## O3 on H-precovered Ru(0001) at one monolayer, H in fcc hollows, non-dissociative adsorption, θ = 0.99 nm⁻²
vdW-DF2 results
remark: at best metastable, as a reacted form is lower in r2SCAN+rVV10; a bond of the surface opens
shortest interfacial O-Ru bond, adsorbate O to substrate Ru: 2.07 Å

## gaseous Hf(NCO)3, name: tris(isocyanato)hafnium
binary-encounter-Bethe (BEB) theory on Hartree-Fock orbitals with an ωB97M-V threshold results
remark: not checked against measurements; Hartree-Fock's electronic state may differ from DFT's
electron-impact TICS at 50 eV: 13.5 Å²
electron-impact TICS at 70 eV: 15.1 Å²
electron-impact TICS at 100 eV: 15.4 Å²
electron-impact TICS at 200 eV: 13.1 Å²
electron-impact TICS at 500 eV: 8.16 Å²
electron-impact TICS at 1000 eV: 5.07 Å²

## reaction Rh(acac)(cod)* → Rh(cyclo[CH2CH2CHCHCH2CHCHCH])(acac)* + H* on Rh(111) precovered with 2.5 CH3 per nm², 1.57 nm² cell, acac: acetylacetonate, cod: 1,5-cyclooctadiene
rev-vdW-DF2 results
remark: this method missed its lab check on clean surfaces' barriers; the layer rearranges into a higher form than its reference, and a lower one may exist; the search may have missed a lower arrangement of the layer
activation energy (E_a) relative to the adsorbed reactant state: 0.88 eV

## otherwise H-passivated 4H-SiC(000-1) surface with bilayer-high steps, reaction SiHCl3(g) → SiHCl2* + Cl* (dissociative adsorption) at two neighbouring atoms of a step's edge (bare Si and bare Si), 2.62 nm² simulation cell
r2SCAN+rVV10 results
remark: a structure isn't fully relaxed; its electronic state is in doubt
change in the transition-state energy on including ZPE, versus separated reactants: -0.02 eV
ZPE correction to the adsorption energy of the unreacted adsorbed state: 0.01 eV
difference in zero-point energy between the product and the separated reactants (product minus reactants): 0.05 eV